compound	symmetry	theory	remark	result
monoclinic CrF6Li2	P21/c	r2SCAN+U	the magnetic order is undecided	highest magnetic moment on any atom 1.64 Bohr magnetons; saturation magnetization 0.25 T; energy advantage of parallel spin alignment over the best alternative arrangement 1 meV per magnetic atom
monoclinic Co5H	C2/c	DFT-r2SCAN	-	highest magnetic moment on any atom 1.95 Bohr magnetons; saturation magnetization 1.80 T; abs((N_↑ − N_↓)/(N_↑ + N_↓)) at EF 61 %; energy advantage of parallel spin alignment over the best alternative arrangement 122 meV per magnetic atom